Crystal & Symmetry & Functional & Remark & Energy of mixing from CaBi and PtBi in the P63/mmc structure [meV/atom] \\
\hline
rhombohedral Bi$_{3}$PtCa$_{2}$ & R32 & DFT-PBEsol & doubtful: the cell and its end members may not have kept one structure & 74.34 \\
hexagonal Bi$_{2}$PtCa & P$\bar{6}$m2 & DFT-PBEsol & doubtful: the cell and its end members may not have kept one structure & 159.4 \\